DFT results

optB88-vdW//rev-vdW-DF2 predicts that SiHI3 adsorbed on Ni/Si-terminated NiSi(111) (remark: the same calculation in rev-vdW-DF2 missed its lab check on binding energies) has a harmonic free energy of adsorption at 10 Pa and 200 °C of 0.44 eV, a harmonic free energy of adsorption at 10 Pa and 300 °C of 0.70 eV and a harmonic free energy of adsorption at 10 Pa and 400 °C of 0.96 eV.
ωB97M-V/SMD//B3LYP-D4 with no outer waters gives the water-solvated [Co(C₆H₄O₂)(H₂O)₄] complex (octahedral, quartet, ligand bound by 2 phenolic O; ligand, in any protonation state: catecholate) an IAO partial charge of Co of 1.39 e, an intrinsic atomic orbital charge on the catecholate ligand of -1.68 e, a mean net charge per inner-sphere water molecule in the intrinsic atomic orbital basis of 0.07 e, a highest IAO charge on any H atom of 0.430 e and a spin density condensed to the cobalt atom of 2.77.
HSE06 predicts that a Ruᵢ center in h-BN (No. 194) (chemical potentials referenced to the elemental phases) (remark: a lower state may be missing; a hybrid suits this metal reservoir poorly; not checked against measurements) has a formation energy in the -2 charge state with the Fermi level at the valence band maximum of 14.30 eV.
PBEsol on r2SCAN+rVV10 geometries gives Ruddlesden-Popper Ca3Hf2O7 ((001) film at -2% biaxial strain, space group Cmc21, the ideal Ruddlesden-Popper cell's axes a ≤ b) (remark: not checked against measurements) a mean Born dynamical charge of calcium in the a direction of 2.36 e, an average Born dynamical charge of Ca along b of 2.36 e, an average c-axis Born charge of calcium of 2.51 e, a mean Born dynamical charge of hafnium in the a direction of 5.61 e, an average Born dynamical charge of Hf along b of 5.61 e and an average c-axis Born charge of hafnium of 5.08 e.
r2SCAN gives a Rh_Si center in 4H-SiC (most stable geometry for each charge state) (remark: not checked against measurements) a relaxation volume ΔV_rel of the 0 charge state of 5.3 Å³, a biaxial strain coefficient of the formation energy, (001) plane, tensile strain positive, charge state q = 0 of -73 meV/% and a dE_f/dε (uniaxial stress ∥ [100], tensile ε > 0, q = 0) of -29 meV/%.
ωB97M(2)//PBE0-D3(BJ) predicts that the gas-phase reaction GeMe3(NHtBu) → GeMe3(NH2) + Me2C=CH2 (remark: not checked against measurements) has a single-step barrier height in enthalpy at 298 K of 278.2 kJ/mol.
binary-encounter-Bethe (BEB) theory on Hartree-Fock orbitals with an ωB97M-V threshold predicts that gaseous TaMe5 (name: pentamethyltantalum) (remark: not checked against measurements; Hartree-Fock's electronic state may differ from DFT's) has a maximum total electron-impact ionization cross section of 20.6 Å² and an E(σ_max) for electron-impact ionization of 70 eV.
rev-vdW-DF2 gives a single As dopant replacing a host atom 5.2 Å under the Rh(110) surface (remark: this method missed its lab check on pure metals) a reaction energy of As-for-Rh substitution by AsH₃ gas, with 3/2 H₂(g) and solid Rh as by-products of -0.94 eV.
r2SCAN+rVV10 predicts that one Mo atom on free-standing pristine graphene, at 4% biaxial tension (remark: this method missed its lab check) has an E_ads at the most favorable site, referenced to the isolated atom, positive for binding of 0.46 eV, an energy of the transition state for crossing the sheet, with the free atom as zero of 4.59 eV, an energy relative to bulk Mo at its deepest site of 5.53 eV and a transition-state energy for passing through the sheet, relative to bulk Mo of 10.58 eV.
r2SCAN with semicore states predicts that an O atom (bonded to 2 In and 1 Ga at 1.81 to 2.16 Å) in non-crystalline In–Ga–Zn oxide with [In]:[Ga]:[Zn] = 2:1:1 (non-defective cell, melt-quench realization 6) (remark: such values missed their lab check; a learned potential made the glass) has a C_Q(¹⁷O) of 2.99 MHz.
RPBE//rev-vdW-DF2 gives the reaction CH2CCH2* → CH2CCH* + H* on Ir(111) (remark: not checked against measurements) a reaction energy at infinite separation of the adsorbed species of -0.10 eV.
r2SCAN with semicore states gives an O atom (bonded to 1 In, 1 Ga and 1 Zn at 1.81 to 2.07 Å) in InGaZnO₄ (amorphous, low density, 5.24 g/cm³) (non-defective cell, melt-quench realization 1) (remark: such values missed their lab check; a learned potential made the glass) a C_Q(¹⁷O) of 4.76 MHz.
transition-state theory on r2SCAN-D4//PBE0-D3(BJ) predicts that the gas-phase reaction SnH3(NEtMe) → SnH3(NHMe) + C2H4 (remark: not checked against measurements) has a decadic logarithm of k∞ in s⁻¹ at a temperature of 200 °C of -13.8, a decadic logarithm of k∞ in s⁻¹ at a temperature of 300 °C of -9.1 and a decadic logarithm of k∞ in s⁻¹ at a temperature of 400 °C of -5.7.
B2GP-PLYP-D3(BJ)//ωB97X-D3(BJ) gives the CF₃CO + H channel of gas-phase CF₃CHO dissociation (parent molecule: trifluoroacetaldehyde) (remark: not checked against measurements) a D_0 of 3.82 eV.
r2SCAN+rVV10 gives oxygen-deficient ferroelectric o-phase Hf₀.₅Zr₀.₅O₂ (Pca2_1), uncompensated, O-site vacancy fraction 1.56% ((001) film, +2% biaxial strain, Hf₁₆Zr₁₆O₆₃ SQS cell, single domain, axis 1 = long axis, axis 3 ∥ P (fluorite reference)) (remark: not checked against measurements) a piezoelectric stress constant e33 of -2.32 C/m², a piezoelectric stress constant e31 of -2.74 C/m², a piezoelectric stress constant e32 of -1.93 C/m², a piezoelectric stress constant e15 of -0.51 C/m² and a piezoelectric stress constant e24 of 0.51 C/m².
CCSD(T)//PBE0-D3(BJ) gives the gas-phase reaction La(tBu)3 → La(tBu)2 + tBu (remark: not checked against measurements; the program warned about an electronic state) a bond dissociation enthalpy, ΔH_298 of 230.8 kJ/mol.